{"compound": "Bi1 Br5 I1 Na2 Tl1", "space_group": "P1, No. 1", "method": "PET-OMat-S (machine-learned potential)", "volume [Å^3/atom]": 37.0}